DFT results

Cd3HgSeS3 (Imm2); r²SCAN; mh* (harmonic average over directions) 0.244 m0; total energy with respect to the Amm2-ordered phase 4.424 meV atom⁻¹
GaB4As3PSb (P1), at 3 GPa; GGA-PBEsol; mh* (harmonic average over directions) 0.230 m0
C6H8Cl2N2Pt (P2/c); r2SCAN+rVV10 (remark: doubtful); mh* (harmonic average over directions) 0.675 m0
potassium manganese bromide K2MnBr4 (I4/mmm); r2SCAN+rVV10 (remark: not the ground state); mh* (harmonic average over directions) 0.490 m0; highest spin magnetic moment among all atomic sites 4.592 Bohr magnetons
magnesium mercury cadmium selenide MgHgCdSe3 (P3m1), lattice parameters set to MgHgCdS3 values; r²SCAN; mh* (harmonic average over directions) 0.303 m0
thallium hexachlorostannate (Tl2SnCl6) (Fm-3m); mBJ; mh* (harmonic average over directions) 1.293 m0
rubidium hydrogen selenide (RbHSe) (P21/m); BEEF-vdW; mh* (harmonic average over directions) 1.058 m0; isotropic shear modulus μ (Hill approximation) 4.83 GPa; Young's modulus E in the Hill approximation 12.50 GPa; VRH Poisson's ratio 0.294; longitudinal acoustic velocity (polycrystalline average) 2.400 km/s
B-tantala, biaxial ε∥ = -1%, (100) plane; r²SCAN; mh* (harmonic average over directions) 3.795 m0; strain energy 2.555 meV atom⁻¹; average in-plane normal stress (+ tensile, − compressive) -3.058 GPa
barium aluminum oxide Ba2Al2O5 (Immm); LDA (remark: doubtful); mh* (harmonic average over directions) 1.834 m0
BiSc5Se6Te3 (P3m1); optB88-vdW; mh* (harmonic average over directions) 0.343 m0
cesium triiodide (CsI3) (R-3m); GGA-PBEsol; mh* (harmonic average over directions) 1.430 m0
C10H10Cl2HgN6O2 (P-1), external pressure of 4.5 GPa; r2SCAN+rVV10; mh* (harmonic average over directions) 1.356 m0
BiGaO2S (P4mm); r²SCAN; mh* (harmonic average over directions) 0.731 m0; isotropic shear modulus μ (Hill approximation) 46.79 GPa; Young's modulus E in the Hill approximation 122.8 GPa; C11 188.8 GPa; C12 121.6 GPa
magnesium nitride (Mg3N2) (P-3m1), biaxial ε∥ = +1.5%, (11-20) plane; TM; mh* (harmonic average over directions) 0.380 m0; strain energy 3.041 meV atom⁻¹; average in-plane normal stress (+ tensile, − compressive) 2.931 GPa
Bi7SbSe12 (Pm), lattice parameters set to Bi7SbS12 values; PBEsol+D3; mh* (harmonic average over directions) 0.562 m0
carbon dioxide (CO2) (C2221); LDA (remark: doubtful); mh* (harmonic average over directions) 2.117 m0
gallium fluoride Ga2F3 (C2/m); GGA-PBEsol (remark: doubtful); mh* (harmonic average over directions) 2.132 m0
CsHI2 (I4/mcm), -0.5% [100] uniaxial strain; LDA; mh* (harmonic average over directions) 0.692 m0; strain energy 0.042 meV atom⁻¹; uniaxial normal stress (compression negative) -0.061 GPa
rubidium palladium hydride Rb2PdH6 (Fm-3m), biaxial ε∥ = +1%, (001) plane; r²SCAN (remark: doubtful); mh* (harmonic average over directions) 2.780 m0
AlPSnS (P3m1); LDA+SOC; mh* (harmonic average over directions) 0.431 m0
Sr2AgO2I (R-3m); WC; mh* (harmonic average over directions) 0.645 m0
CaTiSeO6 (P-31c); r²SCAN; mh* (harmonic average over directions) 4.176 m0; total energy with respect to the P312-ordered phase -3.224 meV atom⁻¹
MgPb4SSe4 (I4/m), -0.5% biaxial strain in the (001) plane; SG4; mh* (harmonic average over directions) 0.178 m0; strain energy 0.662 meV atom⁻¹; average in-plane normal stress (+ tensile, − compressive) -0.778 GPa
CsNa2SbSe4 (I-42m); rSCAN; mh* (harmonic average over directions) 1.715 m0
W3S2Se4 (P3m1), +1% [11-20] uniaxial strain; rev-vdW-DF2; mh* (harmonic average over directions) 0.910 m0; strain energy 1.131 meV atom⁻¹; uniaxial normal stress (compression negative) 1.850 GPa
cadmium mercury telluride Cd3HgTe4 (Pmm2); mTASK; mh* (harmonic average over directions) 0.206 m0
C24H20ClNO2Te2 (P-1); rev-vdW-DF2 (remark: doubtful); mh* (harmonic average over directions) 5.758 m0
BeCu2GeS4 (I-4); LDA; mh* (harmonic average over directions) 0.478 m0
PbSiOSe2 (P212121); r²SCAN; mh* (harmonic average over directions) 1.005 m0; isotropic shear modulus μ (Hill approximation) 15.74 GPa; Young's modulus E in the Hill approximation 41.01 GPa; VRH Poisson's ratio 0.303; longitudinal acoustic velocity (polycrystalline average) 3.204 km/s
C16H30Si2 (P-1), external pressure of 2 GPa; non-SCC DFTB+LJ (tight binding) (remark: doubtful); mh* (harmonic average over directions) 6.555 m0
lanthanum yttrium lutetium oxide La2YLuO6 (Pm); r²SCAN (remark: doubtful); mh* (harmonic average over directions) 4.901 m0
C24H15F6O8BiS8 (P-1); rVV10 (remark: doubtful); mh* (harmonic average over directions) 1.936 m0